Computed values

Formula; Symmetry; System; Method; Remark; Result
zirconium titanate; P-421m; (100) surface plane, 11.8 Å film; OFR2; -; valence band maximum below the vacuum level 7.22 eV
potassium lithium zinc telluride (KLiZnTe2); C2/m; -; TASK; -; electron effective mass 0.30 m₀
strontium hexafluorotitanate; Fm-3m; substitutional vanadium on the Ti site, 1 in 4; PBEsol+SOC; -; "net μ_spin per cell 1 μ_B; maximum local spin moment 0.950 μ_B; maximum absolute local orbital moment 0.428 μ_B"
TaW3Se6Te2; Pmm2; Bi_Se (site 1 of 3), 2.78% Bi; r2SCAN+D3(BJ); -; "a 3.404 angstrom; b-axis length 13.32 angstrom; lattice parameter c 5.902 angstrom; mean distance between the dopant and its 3 nearest neighbours 2.838 angstrom; ΔV/V (per-atom volumes) 0.546 %"
B1 niobium carbide; -; La_Nb, 1 in 27; HSE03; -; DOS within ~0.4 eV of E_F 0.308 states/eV per atom
Ti3Ru intermetallic; Immm; (100) surface plane, 9.2 Å film; optB88-vdW; -; work function φ 3.05 eV
MnPd12Au3; P4/mmm; neutral Pd vacancy (site 2 of 5), 32-atom cell, from the pure elements; SevenNet-0 (machine-learned potential); -; E_form 0.89 eV
lanthanum bismuth oxide (La2BiO2); I4/mmm; Fe_Bi, 20% Fe; LDA+U; -; "DOS within ~0.4 eV of E_F 0.387 states/eV per atom; spin polarization near E_F -46.35 %; net μ_spin per cell 3.088 μ_B; maximum local spin moment 3.478 μ_B"
magnesium cadmium sulfide (MgCd4S5); I-4; Te_S (next to 3 Cd and 1 Mg), 5% Te; DFT-r2SCAN; -; "a 9.276 angstrom; lattice parameter c 5.871 angstrom; mean distance between the dopant and its 4 nearest neighbours 2.767 angstrom; ΔV/V (per-atom volumes) 1.723 %"
Mg2MnPd3 intermetallic; P-3m1; (10-10) surface plane, 11.4 Å film; DFT-r2SCAN; "not the ground state; doubtful: the result may have an error that comes from the set-up or the analysis"; maximum local spin moment 4.442 μ_B
NiZn6 intermetallic; Cmcm; Cd_Zn (next to 2 Ni and 7 Zn), 1 in 24; PET-MAD-S 1.6 (machine-learned potential); -; substitutional energy 0.25 eV
LaAu2ZnAl; -; (100) film, about 8 Å thick, with Ge for the outermost Al; WC; -; computed VBM–CBM gap 0.00 eV